Formula & Symmetry & System & Method & Remark & Result \\
\hline
In-Ga-Zn oxide (amorphous, 1:1:4 metal atomic ratio) & - & O atom (bonded to 1 In and 3 Zn; 3.58 Å from the defect) at an O vacancy (charge +2; the missing O was bonded to 1 In and 3 Zn; nearest metals In at 1.6 Å, Zn at 2.5 Å, Zn at 2.5 Å, Zn at 2.7 Å and Ga at 3.0 Å) & DFT-r2SCAN & such values missed their lab check; a learned potential made the glass & oxygen-17 quadrupolar coupling C_Q -2.90 MHz; asymmetry parameter η of the electric field gradient tensor 0.45 \\
aqueous cleavage of the Si-Si bond of SiH2(OH)-SiH2CH3 (a cluster model of carbon-doped silicon) by OH⁻ & - & associative attack at 1 molar etchant, with 3 more water molecules included explicitly & ωB97M-V/SMD//B3LYP-D4 & this method missed its lab check & gas-phase electronic term ΔE‡_gas of the Gibbs energy of activation at 25 °C 16.0 kJ mol⁻¹; continuum solvation term of the activation Gibbs energy ΔG‡ at 25 °C 29.7 kJ mol⁻¹; zero-point correction to the Gibbs free energy barrier at 25 °C 3.2 kJ mol⁻¹; thermal enthalpy contribution to ΔG‡ at 25 °C -3.8 kJ mol⁻¹; entropic contribution (−TΔS‡) to the Gibbs free energy of activation at 25 °C 9.8 kJ mol⁻¹ \\
AlRu & No. 221 & (111) facet, outer planes as cut: Ru/Al/Ru/Al at depths of 0.0/0.9/1.7/2.6 Å & rev-vdW-DF2 & not checked against measurements & work function Φ 4.81 eV \\
rock-salt MgO & - & As$_{\mathrm{O}}$ defect, zero net charge, N↑ − N↓ = 1 & PBEsol (partly with r²SCAN force constants) + T-matrix and Boltzmann transport & the same calculation in r2SCAN missed its lab check; leaves out scattering by the defect's spin or reorientation; sensitive to a small gap between the defect's levels & number density of defects degrading the 300 K lattice thermal conductivity by 10% 1.1e+19 per cm³; number density of defects degrading the 300 K lattice thermal conductivity by 50% 1.7e+20 per cm³ \\
step in which adsorbed Al(C$_{2}$H$_{5}$)$_{2}$ and adsorbed ScI$_{3}$ react to give adsorbed Al(C$_{2}$H$_{5}$)$_{2}$I and adsorbed ScI$_{2}$ on Al/Sc-terminated Al$_{3}$Sc(111) & - & - & harmonic transition-state theory on optB88-vdW//rev-vdW-DF2 & the same calculation in rev-vdW-DF2 missed its lab check on barriers; a lower path, on which other bonds change too, may exist & log10(k$_{f}$/s⁻¹) at 200 °C, per site at unit coverages -0.6; log10(k$_{f}$/s⁻¹) at 300 °C, per site at unit coverages 1.6; log10(k$_{f}$/s⁻¹) at 400 °C, per site at unit coverages 3.2 \\
V_O near the m-HfO$_{2}$(001)/a-SiO$_{2}$ interface & - & 2.2 Å into the amorphous SiO2 from interface 1, total charge 0, reaction: Si-Si + H2 → Si-H + H-Si & RPBE & one path at one site in one model; an end point may not be fully relaxed; may include a change elsewhere in the stack; the path dips below its end; not checked against measurements & formation energy of the final state from the neutral site and gas-phase H$_{2}$ -0.26 eV \\
reaction WF$_{4}$Cl$_{2}$(g) → WF$_{3}$Cl$_{2}$(g) + F(g) & - & - & B2GP-PLYP-D3(BJ)//ωB97X-D3(BJ) & not checked against measurements & bond dissociation energy (BDE) at 0 K 4.42 eV \\
gas-phase dissociative electron attachment e⁻ + AlH(iBu) → Al(iBu) + H⁻ & - & - & ωB97M-V//ωB97X-D3(BJ) & not checked against measurements & thermodynamic threshold (T = 0 K) 1.15 eV \\
gaseous InH2(NiPr2)⁺ & - & doublet, cation of: (diisopropylamido)dihydridoindium & ωB97X-D3(BJ) & - & Hirshfeld partial charge on indium 0.61 e; Hirshfeld net atomic charge of each hydrogen atom bonded only to the central indium atom -0.08 e; Hirshfeld charge on the diisopropylamido ligand 0.56 e; Hirshfeld atomic spin population of indium 0.01; Hirshfeld ρ$_{s}$ per terminal H at the central In 0.01; Hirshfeld spin population on the diisopropylamido ligand 0.97 \\
Cu & No. 225 & interstitial O paired with Ru substituting for Cu, supercell of 108 sites, pair distance 2.00 Å, 4 shared host neighbours, O with 5 neighbouring Cu & PBEsol on rescaled r²SCAN geometries & not checked against measurements & E$_{b}$ (positive if bound) 0.044 eV \\
atomic H adsorbed on 4H-SiC(0001), with one OH on each top Si atom & - & coverage 1.02 per nm² & r²SCAN+rVV10 & not checked against measurements; an idealized termination & adsorption energy E$_{ads}$ (negative = exothermic) -0.06 eV; E$_{ad}$ referenced to 0.5 H$_{2}$ 2.27 eV \\
EI fragmentation NiH + e⁻ → H⁺ + Ni + 2e⁻ in the gas phase & - & - & r²SCAN-D4//ωB97X-D3(BJ) & not checked against measurements; the double hybrid and the other functionals disagree; an electronic state is unsure & thermodynamic threshold (T = 0 K) 16.41 eV \\
CoAl(110) with a mixed Al/Co surface termination, covered by an acac adlayer & - & 0.91 nm² cell, acac: acetylacetonate & r²SCAN+rVV10//rev-vdW-DF2 & not checked against measurements; a forced packing, past saturation; the energy of spin polarization is rev-vdW-DF2's; the slab's lower magnetic state isn't used & average formation energy ΔE$_{form}$ per adsorbed species at 4.4 adsorbates/nm², with gaseous CH$_{4}$, H$_{2}$O and H$_{2}$ as references 5.06 eV \\
gaseous ZnH(SiMe3) & - & name: hydrido(trimethylsilyl)zinc & ωB97M-V//ωB97X-D3(BJ) & - & ΔE for cation relaxation from the neutral equilibrium structure -0.57 eV \\
amorphous Al$_{2}$O$_{3}$ with 7.2 OH per 100 Å² of surface & - & reaction C2H5O* + H2O → EtOH + OH* at a full inhibitor layer of ethanol (bound by EtOH + OH* → C2H5O* + H2O; 5.4 per nm²), lateral cell area: 1.11 nm² & rev-vdW-DF2//r²SCAN+rVV10 & r2SCAN+rVV10 missed its lab check on layers' densities and losses; one patch of a glass that a learned potential made; the reference surface relaxed to a lower form; the slab has a lower form & E$_{TS}$ − E$_{IS}$, with the adsorbed state as initial state (IS) 0.82 eV; energy of the transition state with respect to the separated reactants 0.06 eV; reaction energy to the adsorbed products, relative to the separated reactants -0.07 eV; reaction energy from the separated reactants to the separated products 0.16 eV; ΔE$_{des}$ (gaseous product) 0.23 eV \\
gas-phase dissociative electron attachment e⁻ + Cu(CNMe) → Cu⁻ + CNMe & - & CNMe: methyl isocyanide & CCSD(T)//ωB97X-D3(BJ) & not checked against measurements & thermodynamic threshold (T = 0 K) -0.39 eV \\
gaseous Co(C5Me5)2 & - & from the crystal with space group Cmce, 2 formula units per primitive cell & r²SCAN on an unrelaxed geometry taken from a crystal & - & energy of the S = 3/2 state relative to the S = 1/2 state 122 kJ/mol; energy of the S = 5/2 state relative to the S = 1/2 state 513 kJ/mol \\
the gas-phase dissociative ionization e⁻ + Si(OSiH3) → Si⁺ + SiH3O + 2 e⁻ & - & - & PBE0-D3(BJ)//ωB97X-D3(BJ) & not checked against measurements & thermodynamic threshold (T = 0 K) 13.26 eV \\
Ti segregant at the N-terminated Mo(110)/TiN(111) coincidence interface & - & 1 solute per 0.98 nm², 14:13 surface unit cell match, twist angle 0.8°, TiN strain 0.2% and -2.7% & RPBE & not checked against measurements; an idealized interface, with no sites tried inside the TiN & energy change on moving the solute from a substitutional site in bulk Mo to the most stable segregation site -1.17 eV \\
amorphous SiO2 with 4.1 OH per nm² & - & tricarbonyl(1,3-cyclohexadiene)ruthenium adsorbed on a full inhibitor layer of (dimethylamino)trimethylsilane (bound by SiMe3(NMe2) + H* → SiC3H9* + C2H7N; 2.8 per nm²), 1.45 nm² cell, gas at 10 Pa & transition-state theory on HSE06-D3(BJ)//r²SCAN+rVV10 & not checked against measurements; one patch of a glass that a learned potential made; the slab has a lower form; with estimated vibrations & log10(θ) at adsorption-desorption equilibrium for the intact molecule, 250 °C, reactions ignored -9.5 \\
heavily tantalum-doped β-Ga$_{2}$O$_{3}$ (C2/m) with dopants occupying 4.17% of the gallium sites (1.6×10²¹ atoms/cm³) & - & periodically repeated neutral dopants, site with 6 O neighbors, r2SCAN lattice constants of the pristine host, no SOC & TASK on r²SCAN geometries & the same calculation in HSE06 missed its lab check; the band is ill-defined, so it's taken as rigid; dopant states pin the Fermi level, so the carrier count is an estimate & E$_{F}$ − E$_{V}$ 5.273 eV; optical band gap widening 1.228 eV \\
electron-induced dipolar dissociation of gaseous WF$_{5}$(SH) into F⁻ and WF$_{4}$(SH)⁺ & - & - & PBE0-D3(BJ)//ωB97X-D3(BJ) & not checked against measurements & thermodynamic threshold (T = 0 K) 9.67 eV \\
Sb–Re pair (neutral atoms, isolated) & - & lowest state found, referenced to the free atoms & scalar-relativistic PBE0 & not checked against measurements; lacks spin-orbit coupling, which matters here & pair potential V(r) at r = 1.8 Å 7.634 eV; pair potential V(r) at r = 2 Å 1.112 eV; pair potential V(r) at r = 2.2 Å -1.247 eV; pair potential V(r) at r = 2.4 Å -1.806 eV \\
TaC & No. 225 & H$_{\mathrm{i}}$ migration & RPBE on rescaled r²SCAN geometries & not checked against measurements & migration barrier for 3D diffusion without ZPE correction 0.35 eV; ZPE-corrected 3D migration barrier (ZPE from r2SCAN) 0.23 eV \\